First-principles data

| Crystal | Symmetry | System | Functional | Result | expt. |
|---|---|---|---|---|---|
| monoclinic F₁₂In₃LiTl₂ | P2₁/c | (1 0 -2) slab | r²SCAN+rVV10 | ionization energy 6.89 eV | - |
| monoclinic O₄PbTh | C2/c | - | HSE06+D3 | energy of formation -2.40 eV/atom | - |
| tetragonal Co₉S₄ | I4/m | - | r²SCAN, with faces that a learned potential relaxed and DFT didn't | formation energy of a 5 nm particle, from slabs that a learned potential relaxed and DFT didn't -0.045 eV per atom | - |
| rhombohedral Li₁₃N₇Zn₄ | R-3m | - | r²SCAN | shear modulus 53 GPa; Young's modulus 129 GPa | - |
| hexagonal Se₂TlY | P6₃/mmc | - | HSE06+D3 | computed band gap 1.65 eV | - |
| monoclinic STl | C2/c | - | r²SCAN+rVV10 | computed band gap 0.83 eV | STl (I4/mcm): band gap 0.9 eV |
| rhombohedral Ac₄O₉ | R3c | NSP calculation | HSE | computed least direct gap 4.75 eV; density 7.70 g/cm³ | - |
| tetragonal BeO₇Si₂Sn₂ | P-42₁m | - | r²SCAN | static permittivity 17.0 | - |
| orthorhombic CrO₃Sr₂ | Immm | - | r²SCAN0 | largest atomic moment 2.85 μB; magnetisation 0.00 T; lead of parallel spins over the best other order -197.5 meV per magnetic atom | - |
| hexagonal CoNbSi | P-62m | - | r²SCAN | net moment 0.00 μB/atom | - |
| hexagonal Co₆NbTe₃ | P6₃/m | - | r²SCAN | largest atomic moment 1.84 μB; magnetisation 0.20 T; size of the spin polarisation at Fermi level 10 %; lead of parallel spins over the best other order -17 meV per magnetic atom | - |
| tetragonal Se₄SiTb₅ | I4/m | - | r²SCAN | shear modulus 47 GPa; Young's modulus 118 GPa | - |